With r²SCAN, we obtain for Pb2ZnSSe2 [Imm2] a calculated density of 6.688 g cm⁻³, a mean NN distance of 2.538 Å, an a of 4.158 Å, a b of 16.92 Å, a cell parameter along the c axis of 4.729 Å and a ⟨d⟩ from the Pb site to its 4 NNs of 2.987 Å.